First-principles data

formula, symmetry, system, functional, remark, result
Hg2BeTe3, #156, "neutral V(Te) (site 6 of 6), 36-atom cell", r2SCAN meta-GGA, -, mean radial shift ⟨Δr⟩ of the defect's first neighbours (negative if inward) -0.342 Å; largest displacement of a host atom 2.796 Å
titanium monosulfide, #187, "Br(S), 1 in 18", BLYP, -, "near-Fermi-level density of states (DOS, window half-width ≈ 0.4 eV) 0.403 states/eV per atom"
Al2CaSe4, #66, "Zn(Al), 1 in 12", DFT (PBEsol), -, energy of substitution 1.91 eV
Ti2ZnMnO6, #146, "Cd(Zn), 1 in 4", r2SCAN meta-GGA, -, energy of substitution 0.75 eV
Co3NiAl4, P4/mmm, "neutral Ni vacancy, 32-atom cell, from the pure elements", r2SCAN meta-GGA, doubtful, ΔEf 1.30 eV
In3AgTi12, #123, "Cd(In) (site 2 of 2), 1 in 6", vdW-DF-C09, -, "near-Fermi-level density of states (DOS, window half-width ≈ 0.4 eV) 1.363 states/eV per atom"
ordered YSc1.5Ga0.5N3, #12, -, DFT (PBEsol), -, G_Hill 126.0 GPa; E_VRH 309.5 GPa; Poisson's ratio (Voigt–Reuss–Hill average) 0.228
Tl2PdF6, #164, "(10-10) surface plane, 10.2 Å film", HSE06 hybrid DFT, -, calculated electronic band gap 3.71 eV
GaAl2PSb2, Imm2, "(100) surface, 10.5 Å film", PET-OMAD-S+D3(BJ) (machine-learned potential), -, specific surface energy 0.88 J/m^2
Bi3Pt2Te, #147, "Mo(Bi), 1 in 18", r2SCAN meta-GGA, -, "near-Fermi-level density of states (DOS, window half-width ≈ 0.4 eV) 0.454 states/eV per atom"
ordered Hg0.25Zn0.75S0.25Te0.75, #38, "(010) surface plane, 12.7 Å film", HISS, -, calculated electronic band gap 1.29 eV
LuRhSn, P31m, "Cu substituting for Rh (next to 6 Lu and 3 Sn), 1 in 9", HSE06 hybrid DFT, doubtful: it includes the strain energy of another functional's geometry, energy of substitution 1.05 eV